DFT results

When a surface Hf atom (bonded to 6 O, and to O of the adsorbate; 0.9 Å below the adsorbate-free surface's top heavy atom; one of 3 alike) beside reacted dicobalt hexacarbonyl tert-butylacetylene (rearranged) on clean (1̄11) face of HfO₂ in the monoclinic phase (coverage 0.76 × 10¹⁴ cm⁻²) is calculated with HSE06 ΔSCF on r²SCAN+rVV10 geometries (remark: its lab check passed, but had no case like this; its calibration, in a metal, may not carry over; other products may be lower; less sure, as electrons probably drifted into a level that the hole pulls down; less sure for a transition metal in a compound), the core-level Hf 4f7/2 binding energy (from the vacuum level of the adsorbate-free surface, calibrated to one measured line) is 21.69 eV.